With PBEsol, we obtain for Mg2 S1 Te1 in Cmmm, No. 65 a K0 of 40 GPa.
Calculations on Ag12 Ge1 O16 S2 Si1 in I-4m2, No. 119 with MACE-MPA-0 (machine-learned potential) yield a K0 of 67 GPa.
Calculations on SrPdAuSi2 in I-4m2 with PBEsol yield a K0 of 104 GPa.
With r²SCAN, we obtain for Hf6Ta2Si2GeC in C2 a K0 of 170 GPa.
With PET-OMAD-S (machine-learned potential), we obtain for Ag1 Pd1 Y2 in Fm-3m, No. 225 a K0 of 83 GPa.
Calculations on In2 Ir1 Mg4 Ni1 in P-6m2, No. 187 with SevenNet-0 (machine-learned potential) yield a K0 of 87 GPa.
With PBEsol, we obtain for Bi1 Ca1 Cu1 in P63mc, No. 186 a K0 of 54 GPa.
With PET-OMat-S (machine-learned potential), we obtain for Hg8N4I3Cl in P-3m1 a K0 of 47 GPa.